Simulation summary

Formula, Space group, Theory, Result
Al8Zn2Cr, "C2/m, no. 12", r2SCAN, principal EFG component Vzz at the Cr site -0.84 ×10²¹ V/m²; electric field gradient asymmetry η at the chromium nucleus 0.68; modulus of the chromium nuclear quadrupole coupling e²Qq/h 3.04 MHz; highest NQR transition frequency for Cr 1.64 MHz; principal EFG component Vzz at the Zn site -0.72 ×10²¹ V/m²; electric field gradient asymmetry η at the zinc nucleus 0.75
Bi3In4Mg2, "P-1, no. 2", r2SCAN+rVV10, principal EFG component Vzz at the Mg site -0.51 ×10²¹ V/m²; electric field gradient asymmetry η at the magnesium nucleus 0.25; modulus of the magnesium nuclear quadrupole coupling e²Qq/h 2.47 MHz; highest NQR transition frequency for Mg 0.733 MHz
InK5I6, "C2/m, no. 12", r2SCAN+rVV10, principal EFG component Vzz at the In site -0.046 ×10²¹ V/m²; electric field gradient asymmetry η at the indium nucleus 0.42; modulus of the indium nuclear quadrupole coupling e²Qq/h 0.850 MHz; highest NQR transition frequency for In 0.140 MHz
AuAgBr2, "C2/m, no. 12", r2SCAN+rVV10, principal EFG component Vzz at the Ag site 9.79 ×10²¹ V/m²; electric field gradient asymmetry η at the silver nucleus 0.02; principal EFG component Vzz at the Br site 36.7 ×10²¹ V/m²; electric field gradient asymmetry η at the bromine nucleus 0.06; modulus of the bromine nuclear quadrupole coupling e²Qq/h 274 MHz; highest NQR transition frequency for Br 137 MHz